{"formula": "slab model of the orthorhombic Pca21 Hf0.5Zr0.5O2 (110) surface (free-standing, 8 cation layers)", "case": "c-axis polarization, plane-by-plane Hf/Zr alternation, top and bottom each with 2 × (2 F in place of one O) per 37 Å² cell", "xc": "one-shot HSE06 on r²SCAN+rVV10 orbitals and geometries", "remark": "not checked against measurements; the k-mesh can miss a band edge", "ionisation energy (mean of both faces) [eV]": 10.44, "electron affinity (mean of both faces) [eV]": 4.48, "calculated band gap (counting any surface states) [eV]": 6.0}
{"formula": "surface reaction cyclo[C(CH2CH3)CH2CH2CH2CH](ads) → cyclo[C(CH2CH3)CH2CH2CHCH](ads) + H(ads) on Mo(110)", "xc": "harmonic transition-state theory on optB88-vdW//rev-vdW-DF2", "remark": "the same calculation in rev-vdW-DF2 missed its lab check on barriers", "log10 of the forward rate constant in s⁻¹ (200 °C)": 9.8, "log10 of the forward rate constant in s⁻¹ (300 °C)": 10.4, "log10 of the forward rate constant in s⁻¹ (400 °C)": 10.8, "log10 of the backward rate constant in s⁻¹ (300 °C, per site at unit coverages)": 5.0, "log10 of the reaction probability per collision from the gas (300 °C)": 0.0}
{"formula": "the aqueous equilibrium [Ru(H2O)6]²⁺ + C2H8N2 ⇌ [Ru(C2H8N2)(H2O)4]²⁺ + 2 H2O", "case": "ligand, in any protonation state: ethylenediamine", "xc": "ωB97M-V/C-PCM//B3LYP-D4 with no outer waters", "remark": "the same calculation in ωB97M-V/SMD missed its lab check", "log10 of the binding constant at 25 °C": 24.6}
{"formula": "amorphous HfO2 with 6.7 F per nm²", "case": "reaction Hf(Me2amd)2* + 2 F* → Hf vacancy + HfF2(Me2amd)2(g) (Me2amd = N,N'-dimethylacetamidinate) at a top Hf atom (originally bonded to 5 F and 1 O), 1.19 nm² cell", "xc": "HSE06-D3(BJ)//r²SCAN+rVV10", "remark": "not checked against measurements; a state may be metastable; crowded by its periodic images; one patch of a glass that a learned potential made; the surface is metastable, as it has a lower form", "desorption energy of the etch product [eV]": 4.57}
{"formula": "the gas-phase dissociative ionization e⁻ + YMeCl2 → YMeCl⁺ + Cl + 2 e⁻", "xc": "r²SCAN-D4//ωB97X-D3(BJ)", "remark": "not checked against measurements", "thermochemical threshold energy at 0 K [eV]": 11.43}
{"formula": "Cl-terminated α-cristobalite SiO2(101) (4.9 Cl/nm²)", "case": "supercell area of 1.63 nm²", "xc": "HSE06-D3(BJ)//r²SCAN+rVV10", "highest occupied level of the slab (relative to vacuum) [eV]": -9.26, "lowest unoccupied level of the slab (relative to vacuum) [eV]": -1.52}
{"formula": "orthorhombic Hf0.5Zr0.5O2(100) slab supported on non-crystalline SiO2", "case": "Zr atom (bonded to 6 O at 2.01 to 2.36 Å; 2.2 Å from the defect's centre; 3.7 Å into the orthorhombic Hf0.5Zr0.5O2 from the interface) at an O vacancy (charge 0; 1.8 Å into the orthorhombic Hf0.5Zr0.5O2 from the interface) in a stack", "xc": "PBEsol ΔSCF on HSE06 geometries", "remark": "atoms' shifts narrowly missed their lab check; one small model of the interface; the alloy is an ordered stand-in", "core-level Zr 3d binding-energy shift (relative to the mean line inside the orthorhombic Hf0.5Zr0.5O2 without the defect) [eV]": -0.98, "initial-state part of the Zr 3d shift (relative to the mean line inside the orthorhombic Hf0.5Zr0.5O2 without the defect) [eV]": -0.60, "final-state (screening) part of the Zr 3d shift (relative to the mean line inside the orthorhombic Hf0.5Zr0.5O2 without the defect) [eV]": -0.38}
{"formula": "reaction AlH3(N(CH3)3)* → AlH3* + N(CH3)3* on Ir(111) precovered with 11.6 F per nm²", "case": "A = 1.03 nm²", "xc": "r²SCAN+rVV10//rev-vdW-DF2", "remark": "the same calculation in rev-vdW-DF2 missed its lab check on clean surfaces' barriers; only an estimate, as no saddle converged; the clean surface's value is doubtful", "energy of the transition state less that on the clean surface, both relative to the gas [eV]": -1.05}
{"formula": "Si(100)-(2×1), with one H on each dimer atom", "case": "band of the rock of CH2 bonded to C and Si (mixed with the symmetric Si-O stretch of O bonded to C and Si; 2 modes per cell) at the reacting site after the step Si-H* + Si(nPr)(OMe)3 → Si-Si(nPr)(OMe)2* + MeOH, 1.2 nm² cell", "xc": "rev-vdW-DF2", "remark": "the product may have lower forms", "harmonic wavenumber (intensity-weighted mean) [cm-1]": 677}
{"formula": "scission of the Si-N bond of Si(NH2)F2-NH2 (a Si3N4 model cluster) by HF2⁻ in aqueous solution", "case": "extra explicit waters: 3, etchant: 1 M, mechanism: associative", "xc": "ωB97M-V/SMD//B3LYP-D4", "remark": "this method missed its lab check; ωB97M-V's Si-N barriers are far below those from measured etch rates", "Gibbs energy barrier at 25 °C (largest rise from the reactants or any minimum reached first) [kJ/mol]": 39.6, "log10 of the Eyring rate per bond in s⁻¹ (25 °C, 1 mol/L of etchant)": 5.8, "log10 of the second-order Eyring rate constant per bond in L mol⁻¹ s⁻¹ (25 °C, dilute limit)": 5.8}
{"formula": "product complex of the vapor-phase ligand redistribution InF3 + AlI3 → InF2I + AlFI2", "case": "S = 0", "xc": "ωB97X-D3(BJ)", "In-F distance (bond that the reaction breaks) [Å]": 4.22, "In-F Mayer bond order (bond that the reaction breaks)": 0.00, "Al-I distance (bond that the reaction breaks) [Å]": 5.05, "Al-I Mayer bond order (bond that the reaction breaks)": 0.00, "In-I distance (bond that the reaction forms) [Å]": 2.57, "In-I Mayer bond order (bond that the reaction forms)": 1.16}
{"formula": "Hf0.5Zr0.5O2 in the tetragonal P42/nmc phase with 6.25% silicon substitution on the cation sublattice", "case": "0% biaxial strain relative to the polar phase's (001) plane, lowest-energy orientation for this phase, one Hf15Zr15Si2O64 SQS cell", "xc": "r2SCAN", "remark": "not checked against measurements; the tetragonal cell is distorted, and is tetragonal only on average", "calculated band gap (counting any defect levels) [eV]": 4.7}
{"formula": "fully passivated Ge(100)-2×1 with one OH on each dimer atom along one side of the row and one H on each along the other", "case": "band of the O-H stretch of OH bonded to Ge (4 modes per cell) at the reacting site before the step O-H* + HfCl4 → O-HfCl3* + HCl, simulation cell of 1.3 nm²", "xc": "rev-vdW-DF2", "remark": "not checked against measurements", "infrared intensity (per cell, field normal to the surface) [km/mol]": 59}
{"formula": "Ga2O3 in the amorphous state", "case": "O atom (bonded to 3 Ga; 2.81 Å from the defect) at interstitial H (charge -1; as H on metal; nearest metals Ga at 1.5 Å, Ga at 2.9 Å, Ga at 2.9 Å, Ga at 3.0 Å and Ga at 3.0 Å)", "xc": "LAK on r²SCAN geometries", "remark": "such values missed their lab check; a learned potential made the glass; usually not the lowest form at this charge; includes a lasting rearrangement of the glass", "quadrupole coupling C_Q of ¹⁷O [MHz]": 5.71}
{"formula": "reactant complex of the gas-phase abstraction Ni(dmap)2 + H → Ni(CH3N(CH3)CH2C(CH3)O)(dmap) + H2", "case": "doublet; dmap: 1-dimethylamino-2-propoxide", "xc": "ωB97X-D3(BJ)", "C-H distance (bond that the reaction breaks) [Å]": 1.11, "C-H Mayer bond order (bond that the reaction breaks)": 0.91, "H-H distance (bond that the reaction forms) [Å]": 2.87, "H-H Mayer bond order (bond that the reaction forms)": 0.00}
{"formula": "heavily tellurium-doped 3C-SiC (F-43m) with 1.56% carbon-site substitution (7.6×10²⁰ cm⁻³)", "case": "periodically doped with neutral impurities, r2SCAN cell parameters from before doping", "xc": "r2SCAN", "remark": "not checked against measurements", "change from spin-orbit coupling in the Fermi level's depth in the band (undoped host with as many electrons in rigid bands) [eV]": 0.000}
{"formula": "gaseous InCl(OMe)", "case": "name: chloro(methoxo)indium", "xc": "ωB97M-V without VV10//ωB97X-D3(BJ)", "dipole moment [D]": 3.50}
{"formula": "amorphous InGaZnO4", "case": "In atom (bonded to 5 O; 2.22 Å from the defect) at an O vacancy (charge +2; the missing O was bonded to 1 In and 3 Zn; nearest metals Zn at 2.0 Å, In at 2.2 Å, Zn at 2.4 Å, Zn at 2.7 Å and Zn at 3.3 Å)", "xc": "r2SCAN", "remark": "not checked against measurements; a learned potential made the glass; includes a lasting rearrangement of the glass; without the cell's charged background, about 0.2 eV higher per unit of positive charge; with the core hole its sign may differ", "initial-state In 1s binding-energy shift (relative to its element's mean in the defect-free film) [eV]": 0.22, "initial-state In 1s binding-energy shift (relative to the same atom without the defect) [eV]": 0.30}
{"formula": "clean ruthenium (0001) surface", "case": "ordered monolayer of the thiol C11H24OS (R-SH → RS* + ½ H2, R = 11-hydroxyundecyl), molecular coverage 5.29 nm⁻², 1 per periodic cell", "xc": "rev-vdW-DF2", "remark": "this kind of calculation missed its lab check", "monolayer thickness (from the uncoated surface's top atom to the molecules', not counting H) [Å]": 17.2}
{"formula": "the gas-phase dissociative electron attachment e⁻ + Mo(O)Me → MoO⁻ + CH3", "xc": "B2GP-PLYP-D3(BJ)//ωB97X-D3(BJ)", "remark": "not checked against measurements; a ground state's spin is unsure", "thermochemical threshold energy at 0 K [eV]": 1.83}
{"formula": "Nb-doped InGaZnO4 (R3m, 6.25% of Zn sites, 7.7×10²⁰ cm⁻³)", "case": "crystal with Ga and Zn in separate layers, periodic array of neutral dopants, at the undoped r2SCAN lattice, site symmetry 3m", "xc": "r2SCAN", "remark": "not checked against measurements", "mean nearest-neighbor distance of Nb [Å]": 2.051, "shortest nearest-neighbor distance of Nb [Å]": 1.985, "longest nearest-neighbor distance of Nb [Å]": 2.253, "displacement of Nb from the lattice site [Å]": 0.09, "magnetic moment per dopant [μB]": 1.48, "mean nearest-neighbor distance of the replaced atom in the undoped host [Å]": 1.987}
{"formula": "Cu2O(100) with 5.6 bridging OH per nm² (a model of copper's native oxide)", "case": "reaction [C5H7O2]* + Hf(NMe2)4 → NMe2* + [C5H7O2]Hf(NMe2)3* (Hf(NMe2)4 = tetrakis(dimethylamido)hafnium) at a full inhibitor layer of acetylacetone (enol) (bound by Hacac + OH* → C5H7O2* + H2O; 2.8 per nm²), 1.43 nm² cell, gas at 10 Pa", "xc": "transition-state theory on optB88-vdW//r²SCAN+rVV10", "remark": "not checked against measurements; a surface atom is drawn up, over an unknown barrier; from a constrained structure, not a true saddle; in the adsorbed product the ligand only bridges to the surface; with estimated vibrations", "log10 of the reverse rate constant in s⁻¹ (250 °C)": 0.9}
{"formula": "S substituting for Si at the coincidence interface of tetragonal WSi2(110) with Ti-terminated TiN(111)", "case": "1 solute per 0.71 nm², 4:9 surface unit cell match, twist angle 0.2°, TiN strain 1.2% and 0.4%", "xc": "PBEsol", "remark": "the same calculation in r2SCAN missed its lab check; an idealized interface, with no sites tried inside the TiN; the conductor would break within itself first", "Rice-Wang change in the work of separation per solute atom (negative if embrittling) (solute on the TiN fracture surface) [eV]": -2.30}
{"formula": "pristine W(110)", "case": "reaction Hf(OiPr)4 → C12H27HfO4* + H* (by C-H scission; Hf(OiPr)4 = tetraisopropoxohafnium), supercell area of 1.48 nm²", "xc": "r²SCAN+rVV10", "Bader charge of the reacting W atom at the transition state [e]": 0.26, "Bader charge of the reacting C atom at the transition state [e]": -0.25, "Bader charge of the reacting H atom at the transition state [e]": -0.14}
{"formula": "Si0.5Ge0.5(100), with OH on each dimer's Si and H on its Ge, on alternate sides of the row", "case": "reaction O-H* + SiMe3(NMe2) → O-SiMe3* + HNMe2 (first ligand exchange), surface supercell of 1.22 nm²", "xc": "ωB97M-V//r²SCAN+rVV10 with a CCSD(T) cluster correction", "remark": "r2SCAN+rVV10 missed its lab check on barriers; one random arrangement of the alloy", "activation barrier (from the adsorbed state) [eV]": 0.44, "transition-state energy (relative to the separated reactants) [eV]": -0.35, "reverse barrier (from the adsorbed products) [eV]": 1.05}
{"formula": "the reaction HCOOH* → CHOH* + O* on Rh(111) precovered with 9.9 CO per nm²", "case": "1.01 nm² cell", "xc": "harmonic transition-state theory on optB88-vdW//rev-vdW-DF2", "remark": "the same calculation in rev-vdW-DF2 missed its lab check on clean surfaces' barriers; the barrier may be too high, as the path starts above the reactants' lowest state", "log10 of the forward rate constant in s⁻¹ (200 °C)": -9.3, "log10 of the forward rate constant in s⁻¹ (300 °C)": -5.7, "log10 of the forward rate constant in s⁻¹ (400 °C)": -3.1, "log10 of the backward rate constant in s⁻¹ (300 °C, per site at unit coverages)": 4.5, "log10 of the reaction probability per collision from the gas (300 °C, if the layer doesn't block it)": -14.5}
{"formula": "4H-SiC", "sg": "P63mc", "case": "Si on C's site next to interstitial C, 4H polytype, charge 0, on the C site with 4 Si at 1.89 Å, atom: Si with 1 C at 1.86 Å and 4 Si at 2.15 to 2.30 Å, part of the defect", "xc": "HSE06 ΔSCF on r²SCAN geometries", "remark": "such values missed their lab check; the frozen core may make Si's shifts 10 to 20% too large", "core-level Si 2p binding-energy shift (relative to the mean over Si's sites in the perfect crystal) [eV]": -2.01}
{"formula": "CuAu-I ordered In0.5Ga0.5As", "case": "indium vacancy defect, atomically ordered alloy, global-minimum geometry for each charge state q", "xc": "HSEsol", "remark": "not checked against measurements", "lowest principal value of the elastic dipole (positive if it expands the crystal) (charge -1, Fermi level at the valence band top) [eV]": -16.0, "middle principal value of the elastic dipole (positive if it expands the crystal) (charge -1, Fermi level at the valence band top) [eV]": -16.0, "highest principal value of the elastic dipole (positive if it expands the crystal) (charge -1, Fermi level at the valence band top) [eV]": -4.5}
{"formula": "hydroxyl-terminated α-Al2O3(0001) (15.3 μ-OH/nm²)", "case": "gain peak (mostly the O-H stretch of hydrogen-bonded OH bonded to two Al and Mo; the lower in wavenumber of 2 such) in the infrared difference spectrum (after less before, reacting groups only, field normal to the surface, 20 cm-1 line width) of the step O-H* + MoOCl4 → O-MoOCl3* + HCl, simulation cell of 1.4 nm²", "xc": "r²SCAN+rVV10", "remark": "such values missed their lab check in r2SCAN+rVV10; the product may have lower forms", "harmonic wavenumber [cm-1]": 3439}
{"formula": "perovskite SrTiO3", "case": "(110) film clamped to the lattice of SrIrO3, space group Cc, pseudocubic axes a ≤ b", "xc": "PBEsol on r²SCAN+rVV10 geometries", "remark": "not checked against measurements; its symmetry isn't settled", "mean Born effective charge of O along a [e]": -3.22, "mean Born effective charge of O along b [e]": -3.22, "mean Born effective charge of O along c [e]": -3.06}
{"formula": "bare RuAl (110) substrate", "case": "Al atom (in C2H6Al; bonded to 2 C, and to 2 Ru of the surface) of reacted AlHMe2 (split into C2H6Al (on Ru) and H (on Ru)), adsorbed at a surface density of 1.00 × 10¹⁴ per cm²", "xc": "RPBE ΔSCF on r²SCAN+rVV10 geometries", "remark": "its lab check passed, but had no case like this; its calibration, in a metal, may not carry over; other products may be lower", "core-level Al 2p3/2 binding energy (from the Fermi level, calibrated to one measured line) [eV]": 72.68}
{"formula": "aqueous conversion of [Ti(C2O4)(OH)2(H2O)2] (distorted octahedral, singlet, ligand bound by 2 carboxyl O) to [TiO(C2O4)(H2O)4] (pentagonal bipyramidal, singlet, ligand bound by 2 carboxyl O)", "case": "balanced by liquid water; ligand, in any protonation state: oxalate", "xc": "PBE0-D3(BJ)/SMD//B3LYP-D4 with no outer waters", "remark": "not checked against measurements", "standard Gibbs energy change at 25 °C [kJ/mol]": 34.1}